Calculated properties

- NH4InBr4 (I41/a): r²SCAN+rVV10 electron effective mass 0.50 m0